Simulation summary

Formula	Case	Functional	Remark	Result
SiO$_{2}$/Si$_{0.75}$Ge$_{0.25}$(001) with the substrate at its relaxed lattice constant	Ge dangling bond (backed by three Si) (charge -1; 0.4 Å into the Si0.75Ge0.25 from the interface; nearest its centre are Ge at 0.0 Å, Si at 2.4 Å and Si at 2.4 Å) in a stack	PBEsol on HSE06 geometries	atoms' shifts narrowly missed their lab check; one small model of the interface; the alloy is an ordered stand-in	initial-state Si 2p XPS shift produced by the defect at a single atomic site 4.0 Å from its center -0.29 eV; initial-state Si 2p XPS shift produced by the defect at a single atomic site 4.1 Å from its center -0.37 eV; initial-state O 1s XPS shift produced by the defect at a single atomic site 4.1 Å from its center -0.29 eV
HfO$_{2}$/SiO$_{2}$ gate stack on Si(001)	O vacancy (charge 0; 2.1 Å into the amorphous SiO2 from the SiO2/HfO2 interface nearest the channel's upper face; nearest its centre are Si at 1.3 Å, Si at 1.3 Å and O at 2.2 Å) in a stack	PBEsol on HSE06 geometries	atoms' shifts narrowly missed their lab check; one small model of the interface	initial-state Si 2p XPS shift produced by the defect at a single atomic site 3.7 Å from its center -0.06 eV; defect-induced ΔE$_{B}$(O 1s) (initial state, averaged over 2 atoms 3.8 Å from the defect center) 0.00 eV; initial-state Si 2p XPS shift produced by the defect at a single atomic site 3.8 Å from its center 0.04 eV